Compound, Space group, Case, Functional, Remark, Result
Ru2CuAl3(100), "P4/nmm, #129", 6.3 Å thick film, HSE12s, doubtful: it includes the strain energy of another functional's geometry, specific surface energy 2.0 J m-2
B3AlNP3, Amm2, -, MACE-MPA-0 (machine-learned potential), -, shear modulus (VRH average) 71.49 GPa; polycrystalline Young's modulus (Hill) 178.1 GPa; Poisson's ratio (Hill) 0.246; calculated Vickers hardness (empirical relation) 10.79 GPa; polycrystalline longitudinal sound velocity 8.562 km/s; transverse elastic wave velocity in the polycrystal 4.970 km/s
Mg6Ga2N, Fm-3m, "(111) surface, 19.8 Å film", r²SCAN+D3(BJ)+SOC, -, "near-Fermi-level density of states (DOS, window half-width ≈ 0.2 eV) 0.386 states/eV per atom"
Ag3In, "C2/m, #12", "Va_Ag⁰ center (site 1 of 3), 32-atom simulation cell", HISS, -, "near-Fermi-level density of states (DOS, window half-width ≈ 0.4 eV) 0.273 states/eV per atom"